Task: estimate the Tersoff (force field) result for Ge2Si3 (space group Cm) (-2% biaxial strain in the (010) plane).
Answer: V/N 20.4 Å^3/atom

Task: estimate the GGA-PBE result for Sr₂FeOsO₆ (strontium iron osmium oxide) (space group P4/mmm, #123).
Answer: V/N 12.4 Å^3/atom

Task: estimate the PET-OMat-S+D3(BJ) (machine-learned potential) result for ordered In₀.₅Ga₀.₅Te (space group P3m1, #156).
Answer: V/N 32.4 Å^3/atom

Q: What does MACE-MPA-0 (machine-learned potential) give for the Mo-Ru compound MoRu (space group P6̄m2, #187)?
A: The V/N is 14.9 Å^3/atom.

Q: What does GGA-PBE give for WSiC₂ (space group R3m, #160)?
A: The V/N is 11.8 Å^3/atom.

Task: estimate the GGA-PBE result for Sc₂GaN₃ (scandium gallium nitride) (space group I4/mmm, #139).
Answer: V/N 11.1 Å^3/atom

Q: What does GGA-PBEsol give for PbHgSSe (space group P4/mmm, #123)?
A: The V/N is 24.4 Å^3/atom.

Q: What does r²SCAN give for Mg3Zn3SSe5 (space group Cm) (+1.5% biaxial strain in the (001) plane)?
A: The V/N is 24.3 Å^3/atom.

Task: estimate the GFN1-xTB (tight binding) result for InGa₄AlN₆ (indium gallium aluminum nitride) (space group Cm, #8) (+1% strain applied along the [100] axis).
Answer: V/N 13.5 Å^3/atom

Q: What does GGA-PBEsol give for Mn2STe (space group R-3m) (+1.2% uniaxial strain along [0001])?
A: The V/N is 18.1 Å^3/atom.

Task: estimate the GGA-PBEsol result for YSc₂AlN₄ (yttrium scandium aluminum nitride) (space group P2/m, #10) (-1.5% strain applied along the [010] axis).
Answer: V/N 11.3 Å^3/atom

Task: estimate the PET-OMat-S+D3(BJ) (machine-learned potential) result for Y₂ScAlN₄ (yttrium scandium aluminum nitride) (space group R3̄m, #166) (R3m chemical order, 40% hetero-pairs).
Answer: V/N 12.0 Å^3/atom

Q: What does MACE-MPA-0 (machine-learned potential) give for the Ti-Ta-Al compound TiTaAl₄ (space group Imma, #74) (+3% strain applied along the [010] axis)?
A: The V/N is 16.0 Å^3/atom.

Task: estimate the MACE-MPA-0 (machine-learned potential) result for TaNbO₅ (tantalum niobium oxide) (space group I4mm, #107).
Answer: V/N 19.4 Å^3/atom

Task: estimate the MACE-MPA-0 (machine-learned potential) result for ordered W₀.₅Mo₀.₅N (space group C2/m, #12) (-1% strain applied along the [010] axis).
Answer: V/N 9.9 Å^3/atom

Task: estimate the SevenNet-l3i5 (machine-learned potential) result for RbKRhF₆ (rubidium potassium rhodium fluoride) (space group F4̄3m, #216) (-0.75% strain applied along the [001] axis).
Answer: V/N 18.1 Å^3/atom